compound; case; method; remark; log10 of the net turnover frequency in s⁻¹ at 150 °C, neglecting competing reactions; log10 of the net turnover frequency in s⁻¹ at 250 °C, neglecting competing reactions; log10 of the net turnover frequency in s⁻¹ at 350 °C, neglecting competing reactions; log10 of the net turnover frequency in s⁻¹ at 450 °C, neglecting competing reactions
SiOCH model surface of methylated a-SiO₂ (2.8 Si-CH₃/nm², 1.4 OH/nm²); "reaction BuPO3H2 → O2P(OH)Bu* + H* (by O-H scission, opening one of the surface's Si-O bonds; BuPO3H2 = butylphosphonic acid), 1.45 nm² cell, gas at 10 Pa"; transition-state theory on HSE06-D3(BJ)//r²SCAN+rVV10; "r2SCAN+rVV10 missed its lab check on sticking probabilities; a lower path may exist; one patch of a glass that a learned potential made; the product can fall back, so it assumes a further step that takes 1 s; the slab may have a lower form; with estimated vibrations"; -9.3; -10.4; -11.4; -12.2